Simulation summary

1. Ca$_3$PaZr$_2$P$_6$ [C2/m]: r2SCAN computed SOC-corrected band gap 0.00 eV